DFT results

Crystal; Symmetry; Functional; Result
YSnSi; Cmcm; r2SCAN; "EFG V_zz (Y) -1.62 ×10²¹ V/m²; EFG asymmetry parameter η at the Y site 0.87; EFG V_zz (Sn) -17.8 ×10²¹ V/m²; EFG asymmetry parameter η at the Sn site 0.27; EFG V_zz (Si) -2.90 ×10²¹ V/m²; EFG asymmetry parameter η at the Si site 0.31"
Ba₃Zn₂In; P4/mmm; r2SCAN; "per-atom electron population of the occupied Ba(5p) states 6.0; occupied Ba 5p band centre relative to E_F -14.11 eV; per-atom electron population of the occupied Zn(3d) states 10; occupied Zn 3d band centre relative to E_F -7.28 eV; per-atom electron population of the occupied In(5s) states 1.7; occupied In 5s band centre relative to E_F -4.95 eV"
Cs₂KCeBr₆; Fm3̄m; HSE06; theoretical E_g 4.7 eV
BaPbTeSe; P4/mmm; r²SCAN+rVV10; VB1–VB2 splitting 0.57 eV
Sr3Cu2In4; C2/m; r2SCAN; "C_abs/V of a small sphere in water (400–700 nm) 25 μm²/μm³; C_abs/V of a small sphere in water (700–1350 nm) 4.7 μm²/μm³"
PtSn4; P4/nbm; r2SCAN; "partial DOS of Pt 5d states at E_F per eV and Pt atom 0.24; partial DOS of Sn 5s states at E_F per eV and Sn atom 0.11; partial DOS of Sn 5p states at E_F per eV and Sn atom 0.37"
KZnPuTe₃; Cmcm; r²SCAN+rVV10; "c-axis electron effective mass 1.8 m_e; effective electron mass in the a direction 6.7 m_e"
Cs₂RbTiCl₆; C2/m; HSE06; magnitude of the largest Ti magnetic moment within atomic spheres 0.83 μB
Cs₂InP; Amm2; r²SCAN+rVV10; "effective electron mass in the a direction 0.50 m_e; c-axis electron effective mass 2.0 m_e; conduction-band effective mass along b 2.1 m_e"
Rb₂Sb₂OF₁₀; P2₁/c; r2SCAN; "density-of-states mass of conduction electrons 0.84 m_e; effective density of states in the conduction band at 300 K 1.9e+19 per cm³; ΔE to next CB 0.21 eV; m_h* (DOS) 36 m_e; hole effective density of states (Nv) at 300 K 5.4e+21 per cm³; VB1–VB2 splitting 0.00 eV"
Rb₂KNpO₅; Immm; r2SCAN; "absolute value of the nuclear quadrupole coupling constant of potassium 4.01 MHz; position of the highest-frequency peak in the potassium NQR spectrum 2.00 MHz; EFG V_zz (Np) -48.2 ×10²¹ V/m²; EFG asymmetry parameter η at the Np site 0.08"
NaTi₃Bi₅; P6/mmm; r²SCAN+rVV10; "imaginary part of the interband dielectric function at 0.5 eV 37; imaginary part of the interband dielectric function at 0.75 eV 26; imaginary part of the interband dielectric function at 1 eV 20; imaginary part of the interband dielectric function at 1.25 eV 21; imaginary part of the interband dielectric function at 1.5 eV 11; imaginary part of the interband dielectric function at 2 eV 12"
La8RhAg2; C2/m; r2SCAN; "ħω_p (intraband, unscreened) 2.23 eV; lowest bare plasma energy over all polarisations 1.99 eV; first (lowest) plasmon energy 11.05 eV; LSPR quality factor −ε′/ε″ (λ = 633 nm) 0.52; solar absorptance of an opaque sample 35 %; daylight transmission at 10 nm thickness 24 %"
dinickel germanide; P1̄; r2SCAN; "ħω_p (intraband, unscreened) 4.30 eV; lowest bare plasma energy over all polarisations 3.21 eV; first (lowest) plasmon energy 19.22 eV; LSPR quality factor −ε′/ε″ (λ = 633 nm) 0.19; solar absorptance of an opaque sample 41 %; daylight transmission at 10 nm thickness 29 %"
CoNi3Pd4; C2/m; r2SCAN; "Bader partial charge averaged over Co sites 0.51 e; Bader partial charge averaged over Ni sites 0.25 e; Bader partial charge averaged over Pd sites -0.32 e"
La₃Ru₂; R3̄c; r2SCAN; "real dielectric function ε_1(633 nm) 5.0; ε_2 at 633 nm 23"